Calculated properties

SCAN+rVV10 predicts that Fe substituting for Pd in BaLa2PdO5 (P4/mbm) (1 in 4) has a total magnetic moment per cell of 3.999 μB and a maximum site-projected spin moment of 3.541 μB.